Task: estimate the LDA result for V4BeCdO8 (space group F-43m).
Answer: D(E) averaged from about 0.4 eV below to about 0.4 eV above EF 0.527 states/eV per atom, spin polarization P close to the Fermi level 6.29 % and largest local magnetic moment (spin contribution) 0.462 Bohr magnetons

Task: estimate the PBE result for AlGaInP3 (space group Cm).
Answer: hole effective mass mh* harmonically averaged over directions 0.239 mₑ

Q: What does PBEsol give for Mn4Ga3Al (space group Pmmm) (on the lattice of Ti4Ga3Al)?
A: The D(E) averaged from about 0.2 eV below to about 0.2 eV above EF is 0.598 states/eV per atom, the spin polarization P close to the Fermi level is -35.77 % and the largest local magnetic moment (spin contribution) is 2.879 Bohr magnetons.

Task: estimate the GLLB-SC result for SnGe3O8 (space group Cmmm).
Answer: theoretical smallest valence-to-conduction band gap at the same k-point 3.035 eV

Task: estimate the PBE result for AlFeBi2O6 (space group P4/mmm) (under 3 GPa).
Answer: relative volume variation -1.553 %

Task: estimate the MACE-MPA-0 (machine-learned potential) result for AlGa3O6 (space group Cm).
Answer: volume 10.7 Å³/atom

Task: estimate the MACE-MPA-0 (machine-learned potential) result for Al2Mo3TiC2 (space group P3m1).
Answer: volume 13.3 Å³/atom

Q: What does GW (G0W0 from PBE) give for ZrCoBi (space group F-43m) (-0.75% uniaxial strain along [110])?
A: The theoretical smallest valence-to-conduction band gap at the same k-point is 1.806 eV.

Task: estimate the PW91 result for ReScSr2O6 (space group Fm-3m) (+2.25% (001) biaxial strain).
Answer: D(E) averaged from about 0.2 eV below to about 0.2 eV above EF 0.426 states/eV per atom

Q: What does GLLB-SC give for Pb3S2Se (space group I4/mmm) (+1.5% uniaxial strain along [001], other dimensions held)?
A: The theoretical smallest valence-to-conduction band gap at the same k-point is 1.088 eV.

Q: What does PBE0 give for S (space group P3221)?
A: The theoretical smallest valence-to-conduction band gap at the same k-point is 4.033 eV.

Task: estimate the PBEsol result for Zn5PbS6 (space group P3m1).
Answer: E_f -0.70 eV atom⁻¹

Q: What does r²SCAN give for ZrSi2O6 (space group C222) (at 3 GPa)?
A: The cell parameter a is 5.123 Å, the b is 9.771 Å, the c lattice constant is 5.952 Å, the ρ is 2.713 g/cm^3, the avg. NN distance rNN is 1.642 Å and the shortest O nearest-neighbour distance is 1.601 Å.

Task: estimate the PET-OMat-S (machine-learned potential) result for Ni2SbBr (space group P-4m2).
Answer: softest optical mode frequency at q = 0 (negative if unstable) 72.55 cm-1

Task: estimate the rigid-ion Morse (force field) result for TiO2 (space group Fd-3m) (-1.5% biaxial strain in the (001) plane).
Answer: strain energy Es 2.200 meV atom⁻¹ and average in-plane stress (σxx + σyy)/2 (tensile > 0) -1.015 GPa

Q: What does rVV10 give for MoW3Se8 (space group P-6m2) (-0.5% (0001) biaxial strain)?
A: The theoretical smallest valence-to-conduction band gap at the same k-point is 1.340 eV.

Task: estimate the optB88-vdW result for TiRu2HfO8 (space group P4mm) (remark: doubtful: it includes the strain energy of another functional's geometry).
Answer: E_f -2.27 eV atom⁻¹

Task: estimate the PBE result for Zn2PdPt (space group Pmmm) (+2% (001) biaxial strain).
Answer: density of states at the Fermi energy 0.204 states/eV per atom and ⟨vF⟩ 10.92 10⁵ m/s

Q: What does PET-OMAD-S+D3(BJ) (machine-learned potential) give for In2SeS (space group P-3m1) (remark: without LO-TO splitting)?
A: The highest Γ-point phonon frequency is 288 cm-1.

Q: What does PBEsol give for Ti2SrBaO6 (space group Cm)?
A: The cell parameter a is 5.592 Å, the b is 5.584 Å, the c lattice constant is 7.893 Å, the ρ is 5.615 g/cm^3, the avg. NN distance rNN is 2.058 Å and the lattice parameter β (conventional cell) is 90.13 deg.

Q: What does PET-OMat-S (machine-learned potential) give for HNiO2 (space group Cmcm)?
A: The volume is 8.3 Å³/atom.

Task: estimate the MACE-MPA-0 (machine-learned potential) result for AlGaB2N4 (space group P3m1) (-0.75% (0001) biaxial strain).
Answer: volume 8.3 Å³/atom

Q: What does PBE give for HfZnF6 (space group Fm-3m)?
A: The volume is 16.8 Å³/atom.

Task: estimate the PBEsol result for BiRuSc2O6 (space group R3).
Answer: ρ 6.662 g/cm^3, avg. NN distance rNN 2.063 Å, cell parameter a 5.424 Å, c lattice constant 14.56 Å and average distance from the Ru site to its 6 nearest neighbors 2.070 Å